First-principles data

[r²SCAN] ScRh4In3 (space group I4/mmm): CIELAB lightness = 75, CIE 1976 a* coordinate = 0.00, CIELAB b* = 3, C*_ab = 3
[r²SCAN] Ti-Au-Zn compound Ti6AuZn5 (space group Cmmm, no. 65): N(E_F) with SOC = 0.50 per eV per atom